Computed values

| formula | space group | case | functional | remark | result |
|---|---|---|---|---|---|
| orthorhombic NiPt2Co | Pmmm | - | DFT (LDA) | - | magnetic moment 0.82 μB per atom |
| trigonal NiMn2O3 | P-3m1 | uniaxial [0001] strain of -2.4% | DFT-PBEsol | doubtful: the cells may differ in a second way, such as a distortion that only some of them made, so their differences needn't come from the stated change | magnetic moment 1.58 μB per atom |
| monoclinic In4P2AsSb | Pm | - | DFT-r2SCAN | - | formation energy -0.30 eV per atom |
| tetragonal AlPO4 (aluminium phosphate) | I-4 | -1.5% (001) biaxial strain | MACE-MPA-0 (machine-learned potential) | - | total energy per atom referenced to zero strain 0.929 meV atom⁻¹; average in-plane stress (tensile positive) -0.607 GPa |
| monoclinic Ti4ZrHfN6 | C2 | [001]–[010] shear strain: +3.38% | PET-OMat-S (machine-learned potential) | - | total energy per atom referenced to zero strain 5.143 meV atom⁻¹; σ_shear 4.731 GPa |
| monoclinic Br2Cl3F3 | Cm | uniaxial [010] strain of -2.4% | DFT (LDA) | doubtful: it relaxed to a cell whose proportions differ from the given one's by over 8% | effective mass of electrons 0.91 m_e |
| monoclinic ordered Ga0.5Al0.5P | Cm | - | GFN1-xTB (tight binding) | - | volume per atom 21.9 Å³ per atom |
| monoclinic AlIn6Sb2As5 | Cm | - | DFT-r2SCAN | - | volume per atom 29.3 Å³ per atom |
| orthorhombic Mn3LiNaO7 | Fmmm | - | DFT-r2SCAN | - | magnetic moment 0.75 μB per atom |
| RuTiS4 | Cmmm | - | DFT-PBEsol | - | density of states N(E) averaged over approximately EF ± 0.2 eV 0.619 states/eV per atom |
| orthorhombic PdNi2TaTi2Ge3 | Amm2 | +1.5% (001) biaxial strain | WC | doubtful: the average over energy may be far from the value at the Fermi level itself, and can even change the other way | density of states N(E) averaged over approximately EF ± 0.2 eV 0.543 states/eV per atom |
| ZrTiN2 | P4/mmm | - | DFT-PBEsol | - | θD^el 775.2 K |